Simulation summary

Calculations on silicon-site beryllium complexed with a hydrogen interstitial (Be_Si–H_i) in 4H-SiC (4H polytype, charge -1, nearly C3v symmetry, local vibrational mode: the highest of 4, mainly a stretch of C-H) with r2SCAN (remark: rough, as the stretch pulls hard on its neighbours) yield a change in harmonic wavenumber upon deuteration at the defect's H site of -904.7 cm⁻¹, a H/D wavenumber ratio in the harmonic approximation on deuteration of the defect of 1.374 and an isotopic shift Δω in the harmonic approximation (¹³C relative to ¹²C at a site 1.07 Å from the H of the defect) of -7.2 cm⁻¹.
With r2SCAN, we obtain for hafnium-site silicon complexed with the hafnium vacancy (Si_Hf–V_Hf) in monoclinic HfO2 [P21/c] (charge -4, C1 symmetry, local vibrational mode: the 3rd highest of 3, mainly a stretch of O-Si) (remark: its lab check passed, but had no case like this; may lie within the host's longitudinal optical band) a ²⁸Si→³⁰Si isotope shift of the harmonic frequency for the defect's Si atom of -6.0 cm⁻¹ and a change in harmonic vibrational frequency on ¹⁸O labelling of one ¹⁶O lying 1.66 Å from the Si of the defect of -28.2 cm⁻¹.
Calculations on boron on a lattice site complexed with a fluorine interstitial (B_Si–F_i) in Si (charge 0, C1 but nearly Cs symmetry, local vibrational mode: the highest of 4, mainly a stretch of Si-B) with r2SCAN yield a harmonic vibrational frequency shift on substituting ¹⁰B for the defect's ¹¹B of 26.5 cm⁻¹ and an isotopic shift Δν in the harmonic approximation (³⁰Si relative to ²⁸Si at a site 1.77 Å from the F of the defect) of -3.6 cm⁻¹.
Calculations on gallium-site iron complexed with gallium-site silicon (Fe_Ga–Si_Ga) in GaN (charge +1, C1 symmetry, local vibrational mode: the 7th highest of 7, in a phonon gap) with r2SCAN (remark: its lab check passed, but had no case like this) yield a ²⁸Si→³⁰Si isotope shift of the harmonic frequency for the defect's Si atom of -5.5 cm⁻¹.
Calculations on a hydrogen interstitial (H_i) in beta-Si3N4 (charge -1, Cs symmetry, local vibrational mode: the highest of 3) with r2SCAN yield a change in harmonic wavenumber upon deuteration at the defect's H site of -584.5 cm⁻¹ and a H/D wavenumber ratio in the harmonic approximation on deuteration of the defect of 1.392.
Calculations on silicon-site boron complexed with a hydrogen interstitial (B_Si–H_i) in alpha-quartz SiO2 (charge 0, C1 symmetry, local vibrational mode: the 6th highest of 7, in a phonon gap) with r2SCAN (remark: its lab check passed, but had no case like this) yield a harmonic vibrational frequency shift on substituting ¹⁰B for the defect's ¹¹B of 3.3 cm⁻¹.
Calculations on aluminum-site carbon complexed with aluminum-site carbon (C_Al–C_Al) in sapphire (Al2O3) (charge -4, C1 symmetry, local vibrational mode: the highest of 5, shared by the defect's C and C) with r2SCAN (remark: its lab check passed, but had no case like this) yield a ¹²C→¹³C isotope shift of the harmonic frequency with both defect C atoms substituted of -68.9 cm⁻¹ and a change in harmonic vibrational frequency on ¹⁸O labelling of one ¹⁶O lying 1.31 Å from the C of the defect of -3.2 cm⁻¹.
With r2SCAN, we obtain for a hydrogen interstitial complexed with a hydrogen interstitial (H_i–H_i) in Si2N2O [Cmc21] (charge 0, Cs symmetry, local vibrational mode: the only one, mainly a stretch of H-H) an isotope shift of the harmonic frequency on replacing both H atoms of the defect with D of -1312.6 cm⁻¹ and a ν(H)/ν(D) (harmonic, H → D at both defect H atoms) of 1.414.